First-principles data

amorphous InGaZnO4 (cooled at 270 K/ps), O atom (bonded to 2 In, 1 Ga and 1 Zn; 2.80 Å from the defect) at interstitial H (charge -1; as H on metal; nearest metals Zn at 1.6 Å, In at 1.9 Å, Zn at 2.9 Å, In at 3.1 Å and Ga at 3.2 Å) / HSE06 on r2SCAN geometries (remark: such values missed their lab check; a learned potential made the glass; usually not the lowest form at this charge) / ¹⁷O NMR quadrupolar coupling parameter C_Q: -2.74 MHz